[r2SCAN] Cu substituting for Si at the coincidence interface of tetragonal MoSi2(110) with Ti-terminated TiN(111), one solute atom per 0.71 nm², matched at 4:9 surface cells, rotated by 0.1°, TiN strained by 0.9% and 0.6% (remark: not checked against measurements; an idealized interface, with no sites tried inside the TiN; the conductor would break within itself first): free-surface segregation energy from a substitutional site in bulk MoSi2 (negative if bound) (solute on the MoSi2 fracture surface) = -1.27 eV
[r2SCAN] C substituting for Si at the coincidence interface of tetragonal MoSi2(110) with Si-terminated 3C-SiC(111), one solute atom per 0.71 nm², matched at 4:9 surface cells, rotated by 0.1°, SiC strained by -2% and -2.3% (remark: not checked against measurements; an idealized interface, with no sites tried inside the SiC; a lower, rearranged form isn't counted; may not be fully relaxed; includes a transfer of charge that parted faces wouldn't have): free-surface segregation energy from a substitutional site in bulk MoSi2 (negative if bound) (solute on the SiC fracture surface) = -1.73 eV